At the r2SCAN meta-GGA level, the (11-3) monoclinic Sr2CoTaO6 surface [Cm] shows a surface energy γ of 1.17 J/m^2.
According to r2SCAN+U, monoclinic Ni9O10 [C2/m] has a maximum local magnetic moment of 1.67 μ_B, a magnetic polarization J of 0.00 T, a modulus of the electron spin polarization P(E_F) of 100 % and an energy advantage of parallel spin alignment over the best alternative arrangement of -61 meV per magnetic atom.
At the r2SCAN meta-GGA level, monoclinic Sr3LaZr4AsO11 [P2_1] shows a crystallographic density D_x of 5.53 g/cm3, an energy above the lowest-energy combination of other phases of 58 meV atom⁻¹ and an atomization energy per atom of 6.68 eV/atom.
At the r2SCAN meta-GGA level, the (111) monoclinic CoRuP2 surface [P2_1/m] (no spin) shows a surface energy γ of 1.42 J/m^2.